Calculated properties

- V3Cr5 (space group P4/mmm): AM05 formation energy from the elements -0.08 eV per atom
- NaBiHf2O6 (space group R3): DFT (LDA) electron effective mass 0.59 m0
- indium sulfide bromide (space group C2/m): r2SCAN+rVV10 mean atomic volume 28.5 Å3/atom
- SrAg2Al (space group R3m): r2SCAN+SOC electronic DOS in a window of about ±0.2 eV centered on the Fermi energy 0.482 states/eV per atom, average Fermi velocity 7.023 10⁵ m/s